Simulation summary

| Crystal | Symmetry | System | Theory | Remark | Result |
|---|---|---|---|---|---|
| Zn2Sn2As3N | C2 | point defect Tb_Zn | r2SCAN with HSE06 band edges | 4f levels left out | (1+/0) thermodynamic transition level above the valence band edge 0.28 eV; (1+/0) thermodynamic transition level below the conduction band edge 0.00 eV |
| SrCuO2(O2) | P-1 | (100) facet, O termination above O, O and Sr, from the bulk band edges | HSE06 | - | ionization potential 6.64 eV |
| chalcopyrite-type BeSiP2 | - | point defect H_i | r2SCAN with HSE06 band edges | - | (1+/1-) thermodynamic transition level above the valence band edge 1.34 eV; (1+/1-) thermodynamic transition level below the conduction band edge 0.54 eV |
| Ba2SrO3 | Immm | point defect Li_Sr | r2SCAN with HSE06 band edges | - | (0/1-) thermodynamic transition level above the valence band edge 0.52 eV; (0/1-) thermodynamic transition level below the conduction band edge 3.03 eV |
| SrV4O8 | C2/m | (001) facet, half a plane of Sr termination above 4 O | r2SCAN | - | outward shift δz of outer Sr atoms with respect to mid-slab -0.44 Å |
| hexagonal La2O3 | - | Ge_La-V_La complex | HSE06 | the host may rearrange around Ge_La–v_La(0); Ge_La–v_La can rearrange into a lower defect | (0/2-) thermodynamic transition level above the valence band edge 1.34 eV; (0/2-) thermodynamic transition level below the conduction band edge 3.96 eV |
| BaCu2P4 | Fddd | (010) surface, ending in 2 P over BaCu2 | r2SCAN | - | surface energy σ 0.76 J m⁻² |
| Rb3Sb2Br9 | P-3m1 | (10-10) facet, RbBr termination above 2 Br, from the bulk band edges | r2SCAN+rVV10 | - | ionization potential 5.39 eV |
| SrLa3Te4 | Cmmm | (201) facet, SrLa3Te4 termination above SrLa3Te4 | r2SCAN+rVV10 | - | outward shift δz of outer La atoms with respect to mid-slab -0.24 Å; outward shift δz of outer Sr atoms with respect to mid-slab -0.09 Å |
| SmSI | R-3m | (0001) facet, I termination above Sm, from the bulk band edges | HSE06 | 4f levels left out | CBM depth below vacuum 3.41 eV |
| Zr6MnGe2 | P-62m | (10-10) facet, Zr termination above Ge | r2SCAN | - | isotropic surface stress f (tensile positive) 0.8 N/m |
| zincblende ZnTe | - | point defect I_Te | HSE06 | - | (1+/0) thermodynamic transition level above the valence band edge 2.30 eV; (1+/0) thermodynamic transition level below the conduction band edge 0.02 eV |
| 24R-SiC | - | point defect B_Si, 3a site (0, 0, 0.71), most favorable growth conditions for the defect | r2SCAN with HSE06 band edges | further charges may be stable | E_form (EF at midgap) 1.69 eV |
| tetragonal As2O5 | - | (100) facet, 2 O termination above As | r2SCAN | - | calculated E_gap at the surface 2.03 eV |
| Pb2O3 | P21/c | point defect C_O, 4e site (0.06, 0.07, 0.36), in equilibrium with the decomposition products of the host | r2SCAN with HSE06 band edges | further charges may be stable | E_f(q = +4, EF = E_VBM) 6.31 eV; E_f(q = +3, EF = E_VBM) 6.72 eV; E_f(q = +2, EF = E_VBM) 7.30 eV; E_f(q = 0, EF = E_VBM) 9.61 eV; E_f(q = -1, EF = E_VBM) 10.78 eV; E_f(q = -2, EF = E_VBM) 12.05 eV |
| CoSb2O4 | P42/m | (210) facet, 2 O (out of SbO2) termination above Sb (out of SbO2), Sb (out of SbO2), O, O (out of SbO2) and 2 Co, from the bulk band edges | r2SCAN+U | - | ionization potential 6.33 eV |
| wurtzite ZnO | - | Mg_Zn-Sn_Zn complex | HSE06 | - | (2+/1+) thermodynamic transition level above the valence band edge 2.32 eV; (2+/1+) thermodynamic transition level below the conduction band edge 0.21 eV |
| InAlAs2 | R3m | point defect Ce_In, at the chemical potential limit most favorable to the defect | r2SCAN+rVV10 with HSE06 band edges | - | E_f(q = +1, EF = E_VBM) 2.40 eV; E_f(q = 0, EF = E_VBM) 2.47 eV; E_f(q = -1, EF = E_VBM) 4.30 eV; E_f(q = -2, EF = E_VBM) 6.20 eV |
| LaInO3 | P63/mmc | (10-10) facet, InO2 termination above La2O2 | r2SCAN | - | occupied surface-state energy referenced to the valence band top 0.34 eV; isotropic surface stress f (tensile positive) 1.1 N/m |
| Y6WO12 | R-3 | migration of the Y vacancy, ion charge: 3, path: the easiest | r2SCAN on a learned potential's paths | - | Em 2.63 eV |
| Na2In | C2221 | (110) facet, Na termination above Na and Na | r2SCAN | - | surface energy σ 0.34 J m⁻² |
| β-Sr2SiO4 | P21/c | point defect Sr_i, at the chemical potential limit most favorable to the defect | r2SCAN with HSE06 band edges | further charges may be stable | E_f(q = +2, EF = E_VBM) -3.72 eV; E_f(q = +1, EF = E_VBM) 1.51 eV; E_f(q = 0, EF = E_VBM) 7.26 eV |
| Sr2RuO5 | Pnma | (100) facet, 2 O termination above Sr (out of SrRu), O, Ru (out of SrRu) and SrO | r2SCAN | - | work function Φ 4.53 eV |
| Cd4BeS5 | I-4 | point defect S_i | r2SCAN with HSE06 band edges | - | (2+/1+) thermodynamic transition level above the valence band edge 0.44 eV; (2+/1+) thermodynamic transition level below the conduction band edge 2.16 eV; (1+/0) thermodynamic transition level above the valence band edge 0.84 eV; (1+/0) thermodynamic transition level below the conduction band edge 1.75 eV |
| arsenopyrite-type RhP2 | P21/c | point defect H_i, at the chemical potential limit most favorable to the defect | r2SCAN with HSE06 band edges | further charges may be stable | E_f(q = +1, EF = E_VBM) 1.33 eV; E_f(q = 0, EF = E_VBM) 2.05 eV; E_f(q = -1, EF = E_VBM) 2.60 eV |
| Ag2Cu(NO3)4 | P-1 | (001) facet, O (out of NO) termination above half a plane of O, N (out of NO), O, N (out of NO) and O, from the bulk band edges | HSE06 | - | ionization potential 8.72 eV |
| Ca3ScAl8 | R3m | (0001) facet, 3 Al termination above Ca | r2SCAN | - | work function Φ 4.50 eV |
| beta-Ga2O3 | C2/m | S on O's site next to Zn on Ga's site | HSE06 | S_O–Zn_Ga(+5) can rearrange into a lower defect; S_O–Zn_Ga(+5) has rearranged away from the named sites; S_O–Zn_Ga(+5) may not be converged; the host may rearrange around S_O–Zn_Ga(+5); S_O(+4) may not be converged; the host may rearrange around S_O(+4) | pair binding energy for Fermi level at the host's own trapped hole's level (energy cost of separating the pair) 3.42 eV |
| PrTe2Se | Cmcm | (010) facet, 2 Te termination above Pr | r2SCAN+rVV10 | - | surface energy σ 0.19 J m⁻² |
| Ba5Bi2O10 | Cc | point defect Sn_Bi, 4a position, fractional coordinates 0.02, 0.35, 0.7, equilibrated with the crystal's decomposition phases | r2SCAN with HSE06 band edges | further charges may be stable | E_f(q = -1, EF = E_VBM) 2.19 eV |
| CuAu-ordered GaAlN2 | P-4m2 | point defect N_Ga | r2SCAN with HSE06 band edges | - | (1-/2-) thermodynamic transition level below the conduction band edge 0.24 eV |
| KPO2NH | R-3 | (11-20) facet, K termination above O, from the bulk band edges | r2SCAN | - | ionization potential 6.04 eV |